Calculated properties

## the reaction CH2CHCH* → CHCHCH* + H* on Si-terminated NiSi2(111)
rev-vdW-DF2 results
d_TS(C-H), breaking bond: 1.72 Å
magnitude of the imaginary frequency at the transition state in the rigid-slab approximation: 593 1/cm
net Bader charge of the adsorbate at the transition state: -1.75 e
change in forward activation energy on including zero-point energy: -0.17 eV

## SiCl4/a-InGaZnO4, clean amorphous surface, coverage 0.86 per nm², reacted: split into SiCl3 (on O and Zn) and Cl (on Ga), 1 Si-Cl bond opened
rev-vdW-DF2//r2SCAN+rVV10 results
remark: not checked against measurements; one small patch, and a learned potential made the glass; other products may be lower
reactive adsorption energy relative to the gas-phase molecule (negative = exothermic): -2.66 eV

## hexagonal wurtzite Al0.67Sc0.33N with 8.33% anion-site P doping, no applied stress, one SQS realization with cell contents Al32Sc16P4N44
PBEsol results
v_L along c at constant D: 8.64 km/s

## copper diffusion along the (11-24)[1-100] symmetric tilt grain boundary in hexagonal close-packed ruthenium
PBEsol results
remark: the same calculation in r2SCAN missed its lab check
migration energy of the substitutional copper–ruthenium vacancy complex along [1-100]: 1.71 eV
migration energy of the substitutional copper–ruthenium vacancy complex along [22-4-3]: 1.75 eV
E_m(Cu_i) along [1-100], interstitial or interstitialcy: 2.32 eV
E_m(Cu_i) along [22-4-3], interstitial or interstitialcy: 1.97 eV

## CsAuCl3 (Pm-3m), r2SCAN structure
HSE06 + Boltzmann transport with a constant relaxation time results
remark: the same calculation in r2SCAN missed its lab check on Hall coefficients for a constant mean free path; without dispersion, so weakly bound layers or chains may lie too far apart
295 K ordinary Hall coeff. (low field, − for electrons, + for holes): 5.96 ×10⁻¹⁰ m³/C

## gas-phase reaction ScCp2(vinyl) → ScCp2 + vinyl
a collision-limit estimate on r2SCAN-D4//PBE0-D3(BJ) results
remark: not checked against measurements
log₁₀ of the upper-bound high-pressure-limit rate coefficient in s⁻¹ at 200 °C: -11.6
log₁₀ of the upper-bound high-pressure-limit rate coefficient in s⁻¹ at 300 °C: -6.2
log₁₀ of the upper-bound high-pressure-limit rate coefficient in s⁻¹ at 400 °C: -2.4

## CH3CCHCCH2* → CH2CCHCCH2* + H* on Al/Sc-terminated Al3Sc(111)
harmonic transition-state theory on rev-vdW-DF2 results
remark: this method missed its lab check on barriers
log10 k_f(200 °C) in s⁻¹: 5.3
log10 k_f(300 °C) in s⁻¹: 6.6
log10 k_f(400 °C) in s⁻¹: 7.6
log10 of the reverse rate constant in s⁻¹ at 300 °C, per site at unit coverages: 8.2

## Al3 Ni2 (P-3m1, #164), hydrogen hopping between interstitial positions, without tunneling correction, along the fastest diffusion direction, weak anisotropy, p(H2) = 1 bar, dilute-solution approximation, compound formation ignored
r2SCAN + harmonic transition-state theory results
remark: not checked against measurements
log10 permeability in atoms/(m·s) at 100 °C: 5.9
log10 permeability in atoms/(m·s) at 400 °C: 12.0
log10 permeability in atoms/(m·s) at 800 °C: 14.9

## vacant O site near the interface of the Hf0.5Zr0.5O2/SiO2 stack on the (001) face of Si, 2.8 Å into the amorphous Hf0.5Zr0.5O2 from interface 3, the second interface of SiO2 with Hf0.5Zr0.5O2, at a site bonded to 1 Hf + 3 Zr, Fermi level at the VBM of Si, against O2 molecules
HSE06 results
remark: one site in one model; the defect moves or rebonds away from this site; a lower structure may be missing; not checked against measurements
formation energy of the +2 charge state: 4.64 eV

## a free-standing (100) film of 6 cation layers cut from antipolar orthorhombic (Pbca) ZrO2, indexed on a 10.1 × 5.3 × 5.1 Å cell, with 1 × (O replaced by NH) on each face per 27 Å² cell
r2SCAN+rVV10 results
remark: not checked against measurements
surface excess stress parallel to the cell edge of length 5.08 Å (positive values indicate tension): 2.68 N/m
surface stress f_⊥ (perpendicular to the 5.08 Å cell edge, positive for tension): 3.67 N/m
shear surface stress abs(f_12) (axis 1 along the 5.08 Å lattice vector): 3.77 N/m

## OH-terminated amorphous SiO2 (4.1 OH/nm²), reaction O-H* + (O)2WF4* → (O)3WF3* + HF (later ligand exchange; following O-H* + WF6 → O-WF5* + HF and then O-H* + O-WF5* → (O)2WF4* + HF; the grafted W is bonded to two O of the surface), lateral cell area of 1.45 nm²
RPBE//r2SCAN+rVV10 results
remark: r2SCAN+rVV10 missed its lab check on barriers; a higher saddle may lie on the way; may be largely strain; one patch of a glass that a learned potential made
E_a: 2.46 eV
activation energy of the reverse reaction starting from the adsorbed products: 0.09 eV

## CH3CH2CH2CH* on Rh(211)
rev-vdW-DF2 results
minimum adsorbate–surface C–Rh distance: 2.03 Å
longest C–C bond in the adsorbed species: 1.54 Å

## ZrF4 (β polymorph), (100) surface, reaction Zr* + 4 F* + 4 C2H6(g) → Zr vacancy + Zr(C2H5)4(g) + 4 HF(g) at a top Zr atom (originally bonded to 6 F), A = 1.54 nm² per surface cell
rev-vdW-DF2//r2SCAN+rVV10 results
remark: r2SCAN+rVV10 missed its lab check on which materials etch
overall reaction energy, normalized per atom removed: 12.66 eV

## Y-substituted ZrO2 in the monoclinic P21/c structure (12.5% of cation sites, filled layer by layer in adjacent planes normal to the polar phase's c axis) with charge-balancing vacancies on 3.12% of the O sublattice, supercell of Zr28Y4O62, σ_ij = 0 for all components
LDA results
direction-averaged clamped-strain static permittivity: 18.5
average high-frequency dielectric constant ε_∞: 5.09
lowest principal static dielectric constant at constant strain: 15.8
intermediate principal static κ at fixed strain: 19.1
largest principal static relative permittivity ε^S: 20.6

## amorphous Ga-Zn-O with Ga:Zn = 1:2, O atom (neighbours Ga at 1.87 Å (which has 4 O), Zn at 1.98 Å (4 O), Zn at 2.03 Å (4 O), Zn at 2.15 Å (4 O); 2.49 Å from the defect) at interstitial H (charge 0; as H on metal; nearest metals Zn at 1.7 Å, Zn at 1.9 Å, Zn at 2.9 Å, Zn at 3.0 Å and Ga at 3.1 Å)
HSE06 on r2SCAN geometries results
remark: a learned potential made the glass; this form is never the stable one in HSE06
l = 0 component of the spin population in the atom's PAW augmentation sphere: 0.005 electrons
on-site p spin magnetisation within the PAW radius: 0.094 electrons

## SnO2(110) (rutile, fluorinated, initial terminal F: 4.7 nm⁻², initial bridging F: 4.7 nm⁻², HF adsorbed: 0.8 nm⁻²), removal of one surface atom as SnF4(g), A = 1.29 nm² per surface cell
RPBE//r2SCAN+rVV10 results
remark: not checked against measurements; an upper bound; sensitive to the slab's thickness
lowest removal energy found among the sites, with any ligands supplied by the surface: 2.89 eV

## Ir3Ta (Pm-3m), antiphase boundary on (111), with a shift of 1/2[1-10]
LDA on r2SCAN geometries results
remark: the same calculation in r2SCAN missed its lab check
fault energy per unit area: 799 mJ/m²

## amorphous 2:2:1 indium-gallium-zinc oxide, In atom (with a share of the trapped electrons; neighbours O at 2.11, 2.19, 2.22 and 2.24 Å; nearest metal In at 2.86 Å; 2.38 Å from the defect) at interstitial H (charge -1; as a hydroxyl; nearest metals Ga at 2.3 Å, In at 2.4 Å, In at 2.4 Å, Zn at 2.5 Å and Ga at 2.5 Å)
r²SCAN results
remark: not checked against measurements; a learned potential made the glass; it may ionize in a larger cell; metals trap two of the electrons, and in HSE06 such forms are almost never as stable as charge +1; without the cell's charged background, about 0.2 eV higher per unit of positive charge; with the core hole its sign may differ
In 1s BE shift (initial state only) vs. mean In BE of the defect-free film: -0.02 eV
In 1s binding energy shift in the initial-state approximation, relative to the same atom without the defect: 0.30 eV

## isolated neutral Rb–Rh atom pair, lowest state found, referenced to the free atoms
scalar-relativistic CCSD(T) results
remark: not checked against measurements
interaction potential at an internuclear distance of 1 Å: 187.9 eV
interaction potential at an internuclear distance of 1.1 Å: 115.9 eV
interaction potential at an internuclear distance of 1.2 Å: 72.36 eV
interaction potential at an internuclear distance of 1.3 Å: 45.27 eV
interaction potential at an internuclear distance of 1.4 Å: 28.05 eV
interaction potential at an internuclear distance of 1.5 Å: 16.98 eV

## diamond cubic Si (Fd-3m), vacancy of Si next to interstitial O, charge -1, spin 1/2, about C2v symmetry, nucleus: Si with 3 Si at 2.33 to 2.38 Å, with the most spin, mean of 2 alike
r2SCAN on HSE06 geometries results
Voronoi spin population of the atom: 0.266 electrons

## gaseous InH(NMe2)2, name: bis(dimethylamido)hydridoindium
ωB97M-V without VV10//ωB97X-D3(BJ) results
permanent electric dipole moment: 0.10 D

## amorphous 2:1:2 indium-gallium-zinc oxide, O atom (bonded to 2 In and 2 Zn; 3.09 Å from the defect) at interstitial H (charge +1; as a hydroxyl; nearest metals In at 2.5 Å, Zn at 2.7 Å, In at 2.8 Å, Ga at 2.9 Å and In at 3.1 Å)
LAK on r2SCAN geometries results
remark: such values missed their lab check; a learned potential made the glass
oxygen-17 quadrupolar coupling C_Q: -2.40 MHz

## 4H-SiC (P63mc, #186), iron hopping between interstitial positions, path: the lowest for long-range travel within one plane, charge 0
PBEsol results
remark: a rival form or path lies close; not checked against measurements
migration volume ΔV_m = ∂E_m/∂P: 4.9 Å3

## Cu4 In1 Mg1 (F-43m, #216), at the r2SCAN equilibrium geometry
r²SCAN results
⟨v_F⟩: 8.25 ×10⁵ m/s